formula, symmetry, functional, remark, calculated band gap [eV]
monoclinic Mo₃PtSe₃STe₄, "Cm, #8", MVS, -, 0.0
monoclinic TiPtS₃Te, "Cm, #8", HSE06+D3(BJ), -, 0.5
rhombohedral Sn₄P₅N₃, "R3, #146", r²SCAN, -, 0.0
monoclinic Ti₂MnSeS₅, "Cm, #8", r²SCAN, doubtful: the gap is so narrow that the bands may be crossed or inverted, 0.1